DFT (r2SCAN) run on tetragonal ordered MgTe0.5Se0.5 [I-42d] finished: density = 3.55 g cm⁻³, energy relative to competing phases = 14 meV per atom, atomisation energy per atom = 3.31 eV/atom